Calculations on AlF5Rb2 (P4/mmm, tetragonal) with HSE06 yield a calculated minimum direct energy gap of 8.37 eV.

With HSE06, we obtain for O13Pb4RhSb3 (R3m, rhombohedral) a calculated minimum direct energy gap of 1.38 eV and a calculated Eg^SOC of 1.20 eV.

In the lab, Be2La2O5 (C2/c) shows a density of 6.061 g/cm³ (monoclinic, single crystal). With HSE06, we obtain for Be2La2O5 (C2/c, monoclinic) a calculated minimum direct energy gap of 5.77 eV, a calculated Eg^SOC of 5.75 eV, a density of 6.11 g cm⁻³ and a formation energy ΔEcp relative to the most competing phases of 27 meV atom⁻¹.

With r2SCAN, we obtain for AgCdInSe3 (Cm, monoclinic) a calculated minimum direct energy gap of 0.19 eV.